{"compound": "Zn₂SnO₄ (P₄₁₂₂) with 12.5% of the Zn sites occupied by Ce (3.1×10²¹ cm⁻³)", "system": "periodically repeated neutral dopants, site with 4 O neighbors, r2SCAN lattice constants of the pristine host, no SOC", "method": "r2SCAN", "remark": "not checked against measurements", "shift on doping of the fourth-lowest level into which the valence band edge splits (majority spin) [eV]": -0.045, "spectral weight of the fourth-lowest level into which the valence band edge splits (majority spin) [%]": 11, "shift on doping of the fifth-lowest level into which the valence band edge splits (majority spin) [eV]": 0.016, "spectral weight of the fifth-lowest level into which the valence band edge splits (majority spin) [%]": 40}